{"formula": "AuSb₂F₁₂", "sg": "P-1, no. 2", "xc": "r2SCAN+rVV10", "nearest neighbours (Sb–F) [Å]": 1.85, "nearest neighbours (Au–F) [Å]": 2.12}